Compound, Space group, System, Functional, Lowest zone-center optical phonon frequency (negative if imaginary) [1/cm]
ordered In0.75Ga0.25Se, I-42m, at the lattice parameters of In3GaTe4, PET-MAD-S 1.6 (machine-learned potential), -43.12